Crystal  Space group  Case  Functional  Remark  Result  measured
B1 cadmium monoxide  -  -  HSE06  -  calculated lowest direct bandgap 2.147 eV  smallest direct gap 2.3 eV (rock salt)
CdHg3ZnS5  R3m  -  Stillinger-Weber (force field)  -  lowest optical phonon frequency at Γ (imaginary shown as negative) 35.26 cm^-1  -
ordered Ba0.5Sr0.5CuGa  P-3m1  on the lattice of BaSrPd2Ga2  GGA-PBEsol  doubtful  bare c-axis plasma frequency ω_p,c 3.296 eV  -
PbB2GeO6  R-3  -  r²SCAN  without LO-TO splitting  highest Γ-point phonon frequency 1237 cm^-1  -